Computed values

crystal	symmetry	functional	result
K3Mg20In14	Pm-3m	DFT-r2SCAN	ε″ (interband, 3 eV) 12; ε″ (interband, 5 eV) 1.8
TbRhGe	Pnma	DFT-r2SCAN	ε″ (interband, 0.5 eV) 36; ε″ (interband, 0.75 eV) 35; ε″ (interband, 1 eV) 31; ε″ (interband, 1.25 eV) 23; ε″ (interband, 1.5 eV) 18; ε″ (interband, 2 eV) 15
Ni2RhZnC	P4/mmm	DFT-r2SCAN	ε″ (interband, 3 eV) 7.5; ε″ (interband, 5 eV) 7.6
YIrSi	P21/c	DFT-r2SCAN	ε″ (interband, 3 eV) 14; ε″ (interband, 5 eV) 8.4
Ag4ZnIn	P4/mmm	DFT-r2SCAN	ε″ (interband, 3 eV) 8.4; ε″ (interband, 5 eV) 3.0
EuMgPd	Pnma	DFT-r2SCAN	ε″ (interband, 3 eV) 8.2; ε″ (interband, 5 eV) 3.6
InSbTe2	P21/m	r²SCAN+rVV10	ε″ (interband, 0.5 eV) 57; ε″ (interband, 0.75 eV) 102; ε″ (interband, 1 eV) 116; ε″ (interband, 1.25 eV) 35; ε″ (interband, 1.5 eV) 19; ε″ (interband, 2 eV) 17
Ta2Pd	P4/nmm	DFT-r2SCAN	ε″ (interband, 0.5 eV) 43; ε″ (interband, 0.75 eV) 37; ε″ (interband, 1 eV) 34; ε″ (interband, 1.25 eV) 23; ε″ (interband, 1.5 eV) 27; ε″ (interband, 2 eV) 26
Mg4Au2In5	P2/m	DFT-r2SCAN	ε″ (interband, 3 eV) 6.9; ε″ (interband, 5 eV) 1.9
Sc3RhGa3Si2	P-62m	DFT-r2SCAN	ε″ (interband, 3 eV) 20; ε″ (interband, 5 eV) 11
ZrCuAu2Zn2	P-3m1	DFT-r2SCAN	ε″ (interband, 3 eV) 12; ε″ (interband, 5 eV) 8.8
Hf2CoAs2	P63/mmc	DFT-r2SCAN	ε″ (interband, 3 eV) 14; ε″ (interband, 5 eV) 11
Ba3Pd8In	R3m	DFT-r2SCAN	ε″ (interband, 3 eV) 11; ε″ (interband, 5 eV) 7.1
Ta10Ga6C	P-31m	DFT-r2SCAN	ε″ (interband, 0.5 eV) 50; ε″ (interband, 0.75 eV) 40; ε″ (interband, 1 eV) 30; ε″ (interband, 1.25 eV) 25; ε″ (interband, 1.5 eV) 21; ε″ (interband, 2 eV) 25
Cu3Te4	C2/m	r²SCAN+rVV10	ε″ (interband, 0.5 eV) 57; ε″ (interband, 0.75 eV) 42; ε″ (interband, 1 eV) 31; ε″ (interband, 1.25 eV) 23; ε″ (interband, 1.5 eV) 19; ε″ (interband, 2 eV) 11
V2Rh3Ir3	Amm2	DFT-r2SCAN	ε″ (interband, 0.5 eV) 62; ε″ (interband, 0.75 eV) 47; ε″ (interband, 1 eV) 38; ε″ (interband, 1.25 eV) 46; ε″ (interband, 1.5 eV) 56; ε″ (interband, 2 eV) 60